DFT results

transition-state theory on r2SCAN+rVV10 predicts that the reaction N-Si(SiCl3)Cl2* + NH3 → N-Si(SiCl3)Cl(NH2)* + HCl (co-reactant's ligand exchange; following N-H* + Si2Cl6 → N-Si(SiCl3)Cl2* + HCl; the grafted Si is bonded to one NH of the surface; SiCl3 = trichlorosilyl) on β-Si3N4(0001) with mixed NH2 (6.0 per nm²) and NH (6.0 per nm²) termination (1.50 nm² surface cell) (remark: this method missed its lab check on barriers; the products lie above the transition state; the saddle may be that of another motion) has a log₁₀ of the rate of crossing the barrier from the gas, per free site, in s⁻¹, at p = 1 Torr and T = 100 °C of 0.3, a log₁₀ of the rate of crossing the barrier from the gas, per free site, in s⁻¹, at p = 1 Torr and T = 200 °C of 0.8, a log₁₀ of the rate of crossing the barrier from the gas, per free site, in s⁻¹, at p = 1 Torr and T = 300 °C of 1.2, a log₁₀ of the rate of crossing the barrier from the gas, per free site, in s⁻¹, at p = 1 Torr and T = 400 °C of 1.4, a base-10 logarithm of the rate constant (s⁻¹) at 100 °C, with the adsorbed state as the initial state of 5.4 and a base-10 logarithm of the rate constant (s⁻¹) at 200 °C, with the adsorbed state as the initial state of 7.3.
DD-PBE0 on HSE06 geometries gives As at the O position in monoclinic zirconia (charge 0, spin 1/2, on the O site with 3 Zr at a mean 2.09 Å, about C1 symmetry, nucleus: O with 4 Zr at 2.18 to 2.27 Å, 2.81 Å from the atom with the most spin) (remark: this charge is never the stable one) an isotropic ¹⁷O HFCC of -39.7 MHz, a ¹⁷O dipolar hyperfine coupling T (A∥ = a_iso + 2T) of -9.97 MHz, a ¹⁷O nuclear quadrupole coupling e²Qq/h of -0.56 MHz and a spin-up minus spin-down electron count in the atom's Voronoi cell of 0.077 electrons.